Calculated properties

Within r2SCAN, chlorine at the Σ9 (114)[1-10] symmetric tilt grain boundary in fcc iridium (area per solute atom of 1.25 nm²) (remark: not checked against measurements; the parted cell's thin grains changed as it relaxed) is found to have a FS segregation energy with the solute in its most stable site on either fracture surface, substitutional site in bulk Ir as zero (negative = bound) of -6.85 eV.
Co at the coincidence interface of Ir(111) with Si-terminated 3C-SiC(111) (one solute atom per 0.77 nm², matched at 4:3 surface cells, rotated by 30°, SiC strained by 1.9% and 1.9%) was studied in r2SCAN (remark: not checked against measurements; an idealized interface, with no sites tried inside the SiC; the conductor would break within itself first), where its surface segregation energy E_seg^surf relative to substitution in bulk Ir, solute on the Ir fracture surface (negative if bound) equals -0.32 eV.
Within r2SCAN, Cu at the Ir/β-Si3N4 coincidence phase boundary, (111) plane of Ir against (0001) plane of β-Si3N4 (1 solute per 1.60 nm², 25:3 surface unit cell match, twist angle 30°, Si3N4 strain 3.2% and 3.2%) (remark: not checked against measurements; an idealized interface, with no sites tried inside the Si3N4; may not be fully relaxed) is found to have a surface segregation energy E_seg^surf relative to substitution in bulk Ir, solute on the Ir fracture surface (negative if bound) of -0.34 eV.
Within r²SCAN+rVV10, Cl at the coincidence interface of Ir(111) with two sheets of graphene (one solute atom per 0.83 nm², matched at 13:16 surface cells, rotated by 13.9°, graphene strained by -0.5% and -0.5%) (remark: not checked against measurements; an idealized interface, with no sites tried inside the graphene) is found to have a free-surface segregation energy from a substitutional site in bulk Ir (negative if bound) (solute on the graphene fracture surface) of -3.88 eV.